| Compound | Symmetry | Case | Method | Remark | Result |
|---|---|---|---|---|---|
| L10 NiFe | P4/mmm | +3.6% shear strain between [110] and [001] | CHGNet 0.3.0 (machine-learned potential) | without LO-TO splitting | ω_max(Γ) 173 1/cm |
| TiVO4 | P-42_1m | - | DFT-PBEsol | - | cell length a 4.559 angstrom; lattice parameter c 5.764 angstrom; crystallographic density Dx 4.514 g cm⁻³; avg. NN distance rNN 1.894 angstrom; min. V–1NN distance 1.868 angstrom; longest V–X distance (X = first-shell neighbor) 1.936 angstrom |
| CsAgF2 | P4/mmm | - | r2SCAN+D3(BJ) | - | conduction-band effective mass 0.46 mₑ |
| GaB2As3 | Imm2 | under biaxial strain of +1% in the (001) plane, other dimensions fixed | DFT-PBE | - | minimum optical phonon frequency ω_min at the Γ point (imaginary modes negative) 98.47 1/cm |